Within HSE, an As dangling bond (backed by two Ga) near the interface of Al2O3 on As-terminated GaAs(001) (0.7 Å into the GaAs from interface 1, the upper As-terminated (001) face of GaAs against Al2O3, total charge -1, reaction: As-H + H in a bond of the channel → bare As + H2) (remark: one path at one site in one model; the bonds that change differ from those named; the H2 is bound to the site; an end point may not be fully relaxed; more than one step, with one saddle converged; not checked against measurements) is found to have an energy of the transition state relative to the neutral dangling bond alone, H2 in the gas and an electron at the conduction edge of GaAs of 0.06 eV.